DFT results

With r2SCAN, we obtain for gadolinium- and fluorine-doped HfO2 in the nonpolar Pbcn o-phase (3.12% of cation sites and 1.56% of anion sites, respectively) (stress-free, one quasi-random Hf31GdO63F cell) (remark: not checked against measurements; 4f levels left out) a calculated bandgap energy (counting any defect levels) of 5.4 eV.
Calculations on Sc-substituted AlN in the layered hexagonal phase, kept flat, with Sc at 27.1% cation-site occupancy (stress-free, one quasi-random Al35Sc13N48 cell) with r2SCAN+rVV10 (remark: the same calculation in HSE06 missed its lab check) yield a calculated bandgap energy (counting any defect levels) of 2.2 eV.
With HSE06 on r2SCAN+rVV10 geometries, we obtain for t-Hf0.5Zr0.5O2 (P42/nmc) (clamped to the polar phase's (011) plane at 0% biaxial strain, in its own lowest orientation, one quasi-random Hf16Zr16O64 cell) (remark: not checked against measurements) a calculated bandgap energy of 6.0 eV.
Calculations on polar orthorhombic ZrO2 with Ge substituting for 6.25% of the cations ((001) film at 0% biaxial strain, one quasi-random Zr30Ge2O64 cell, uniform polarization reversal through the tetragonal structure) with HSE06 on r2SCAN+rVV10 geometries yield a calculated bandgap energy (at the transition state) of 5.6 eV.
Calculations on wurtzite GaN with Be on 18.8% of the cation sites and compensating vacancies on 6.25% of the N sites (stress-free, one quasi-random Ga39Be9N45 cell, lowest unconstrained path found for polarization reversal in 48 formula units) with HSE06 on r2SCAN+rVV10 geometries yield a calculated bandgap energy (at the transition state) of 2.4 eV.
With r2SCAN, we obtain for Ga-doped polar orthorhombic Hf0.5Zr0.5O2 (Pca2₁) with Ga on 6.25% of cation sites and charge-compensating vacancies on 1.56% of O sites ((111) film at 0% biaxial strain, one quasi-random Hf15Zr15Ga2O63 cell) (remark: not checked against measurements) a calculated bandgap energy (counting any defect levels) of 4.0 eV.
With r2SCAN, we obtain for Ce-doped polar orthorhombic (Pca2_1) HfO2 with Ce on 12.5% of cation sites, the dopants filling adjacent cation planes normal to the polar phase's c axis in turn (stress-free, Hf28Ce4O64 cell) (remark: not checked against measurements) a calculated bandgap energy (counting any defect levels) of 2.3 eV.
With HSE06 on r2SCAN+rVV10 geometries, we obtain for the polar Pca2₁ phase of ZrO2 with 12.5 cat.% Y and 12.5 cat.% Nb (stress-free, one quasi-random Zr24Y4Nb4O64 cell, uniform polarization reversal through the tetragonal structure) a calculated bandgap energy (at the transition state) of 4.8 eV.
With r2SCAN, we obtain for Sm-doped tetragonal (P42/nmc) ZrO2 with Sm on 12.5% of cation sites and compensating vacancies on 3.12% of O sites (stress-free, one quasi-random Zr28Sm4O62 cell) (remark: not checked against measurements; the tetragonal cell is distorted, and is tetragonal only on average; 4f levels left out) a calculated bandgap energy (counting any defect levels) of 4.4 eV.
With HSE06 on r2SCAN+rVV10 geometries, we obtain for polar orthorhombic HfO2 whose cation sites are 12.5% La and 6.25% Ti, with 3.12% of the O sites vacant to compensate (stress-free, one quasi-random Hf26La4Ti2O62 cell, lowest unconstrained path found for polarization reversal in 32 formula units) (remark: the polar phase is strongly distorted) a calculated bandgap energy (at the transition state) of 4.7 eV.
Calculations on Ca-doped polar orthorhombic HfO2 (Pca2₁) with Ca on 6.25% of cation sites and charge-compensating vacancies on 3.12% of O sites ((111) film at 0% biaxial strain, one quasi-random Hf30Ca2O62 cell) with HSE06 on r2SCAN+rVV10 geometries (remark: not checked against measurements) yield a calculated bandgap energy (counting any defect levels) of 5.2 eV.
With HSE06, we obtain for cation-deficient wurtzite ZnO with 2.08% of cation sites vacant to compensate Hf on 2.08% of cation sites (stress-free, one quasi-random Zn46HfO48 cell) (remark: this method missed its lab check) a calculated bandgap energy (counting any defect levels) of 2.3 eV.
With HSE06 on r2SCAN+rVV10 geometries, we obtain for P21/c Hf0.5Zr0.5O2 with 12.5% of the cations replaced by Y, charge-balanced by O vacancies at 3.12% site concentration (clamped to the polar phase's (111) plane at +2% biaxial strain, in its own lowest orientation, one quasi-random Hf14Zr14Y4O62 cell) (remark: not checked against measurements) a calculated bandgap energy (counting any defect levels) of 5.2 eV.
With HSE06 on r2SCAN+rVV10 geometries, we obtain for polar orthorhombic ZrO2 with Ce substituting for 6.25% of the cations ((111) film at 0% biaxial strain, one quasi-random Zr30Ce2O64 cell, uniform polarization reversal with the polar and spacer layers swapping roles) a calculated bandgap energy (at the transition state) of 4.1 eV.
With PBEsol, we obtain for orthorhombic Pca2₁ HfO2 ((011) film at +3% biaxial strain) (remark: not checked against measurements) a calculated bandgap energy of 4.4 eV.
With HSE06 on r2SCAN+rVV10 geometries, we obtain for non-polar orthorhombic (Pbcn) HfO2 with Sc on 6.25% of the cation sites, compensating vacancies on 1.56% of the O sites and uncompensated vacancies on 3.12% of the O sites (stress-free, one quasi-random Hf30Sc2O61 cell) (remark: not checked against measurements) a calculated bandgap energy (counting any defect levels) of 2.1 eV.
Calculations on Ba-substituted perovskite SrTiO3 (1 Ba on Sr sites per 4 formula units) ((110) film clamped to the lattice of SrRuO3, space group Pm) with HSE06 on r2SCAN+rVV10 geometries (remark: not checked against measurements; functionals give different space groups; for one orientation of the dopants) yield a calculated bandgap energy of 3.5 eV.
Calculations on (Zn, Si)-codoped GaN in the rocksalt structure (4.17% and 4.17% of cation sites, respectively) (stress-free, one quasi-random Ga44Zn2Si2N48 cell) with HSE06 on r2SCAN+rVV10 geometries (remark: this method missed its lab check) yield a calculated bandgap energy (counting any defect levels) of 1.8 eV.
With HSE06 on r2SCAN+rVV10 geometries, we obtain for polar orthorhombic (Pca21) Hf0.5Zr0.5O2 with Ce on 25% of the cation sites (stress-free, one quasi-random Hf12Zr12Ce8O64 cell, lowest unconstrained path found for polarization reversal in 32 formula units) (remark: the saddle is unconfirmed) a calculated bandgap energy (at the transition state) of 3.8 eV.
With HSE06 on r2SCAN+rVV10 geometries, we obtain for cubic zinc-blende AlN with Zr substituted on 12.5% of the cation sites and 4.17% of the cation sites left vacant for charge compensation (stress-free, one quasi-random Al40Zr6N48 cell) (remark: this method missed its lab check) a calculated bandgap energy (counting any defect levels) of 2.8 eV.
Calculations on polar orthorhombic (Pca21) ZrO2 with Sr on 3.12% of the cation sites and compensating vacancies on 1.56% of the O sites (clamped to the polar phase's (111) plane at -2% biaxial strain, in its own lowest orientation, one quasi-random Zr31SrO63 cell) with HSE06 on r2SCAN+rVV10 geometries (remark: not checked against measurements) yield a calculated bandgap energy (counting any defect levels) of 5.1 eV.
With HSE06, we obtain for polar orthorhombic (Pca21) HfO2 with Y on 12.5% of the cation sites and compensating vacancies on 3.12% of the O sites, with the dopants filling adjacent cation planes in turn, normal to the polar phase's c axis (stress-free, Hf28Y4O62 cell) (remark: not checked against measurements; a more distorted form of the stress-free polar phase is lower) a calculated bandgap energy (counting any defect levels) of 5.1 eV.
With r2SCAN+rVV10, we obtain for ZrO2:C (6.25 cat%) in the monoclinic P21/c phase (stress-free, one quasi-random Zr30C2O64 cell) (remark: not checked against measurements) a calculated bandgap energy (counting any defect levels) of 4.3 eV.
With HSE06 on r2SCAN+rVV10 geometries, we obtain for 1L-SnSe in the SnS-type phase (at +2% strain along the armchair axis with the other axis held, relaxed from a polar start) (remark: not checked against measurements) a calculated bandgap energy of 1.7 eV.
Calculations on scandium-doped wurtzite AlN (16.7% of cation sites) ((0001) film at +1% biaxial strain, one quasi-random Al40Sc8N48 cell, uniform polarization reversal through the layered hexagonal structure) with HSE06 on r2SCAN+rVV10 geometries yield a calculated bandgap energy (at the transition state) of 3.2 eV.
With HSE06 on r2SCAN+rVV10 geometries, we obtain for P21/c Hf0.5Zr0.5O2 with 6.25% of the cations replaced by Al, charge-balanced by O vacancies at 1.56% site concentration (clamped to the polar phase's (001) plane at +2% biaxial strain, in its own lowest orientation, one quasi-random Hf15Zr15Al2O63 cell) (remark: not checked against measurements) a calculated bandgap energy (counting any defect levels) of 5.4 eV.
Calculations on (Mg, Ti)-codoped w-Al0.67Sc0.33N with Mg on 2.08% and Ti on 2.08% of cation sites (stress-free, one quasi-random Al30Sc16TiMgN48 cell) with HSE06 on r2SCAN+rVV10 geometries (remark: this method missed its lab check) yield a calculated bandgap energy (counting any defect levels) of 4.2 eV.
Calculations on Si-doped monoclinic Hf0.5Zr0.5O2 (P21/c) with 3.12% of cation sites doped and uncompensated O vacancies on 1.56% of O sites (stress-free, one quasi-random Zr16Hf15SiO63 cell) with HSE06 (remark: not checked against measurements) yield a calculated bandgap energy (counting any defect levels) of 1.8 eV.
Calculations on the polar Pca2₁ phase of HfO2 with 3.12 cat.% Lu and 3.12 cat.% Ta (stress-free, one quasi-random Hf30LuTaO64 cell, uniform polarization reversal with the polar and spacer layers swapping roles) with HSE06 on r2SCAN+rVV10 geometries (remark: another path to the same state is lower) yield a calculated bandgap energy (at the transition state) of 5.8 eV.
With HSE06 on r2SCAN+rVV10 geometries, we obtain for Sr2TiO4:La,Al (RP structure, 1 La_Sr and 1 Al_Ti per 4 f.u.) (lowest arrangement found, stress-free, space group Pmm2) (remark: not checked against measurements) a calculated bandgap energy of 3.4 eV.
With r2SCAN+rVV10, we obtain for Dy-substituted AlN in the layered hexagonal phase, kept flat, with Dy at 8.33% cation-site occupancy (stress-free, one quasi-random Al44Dy4N48 cell) (remark: the same calculation in HSE06 missed its lab check; 4f levels left out) a calculated bandgap energy (counting any defect levels) of 3.3 eV.
With r2SCAN+rVV10, we obtain for rock salt GaN with Yb on 16.7% of the cation sites (stress-free, one quasi-random Ga40Yb8N48 cell) (remark: the same calculation in HSE06 missed its lab check; 4f levels left out) a calculated bandgap energy (counting any defect levels) of 1.8 eV.